CoVO$_4$ (space group Cmcm), metal: Li, role: cathode, start: crystal by r2SCAN+U+rVV10 (remark: the crystal is unstable) => mean voltage with Li down to 1.5 V 3.03 V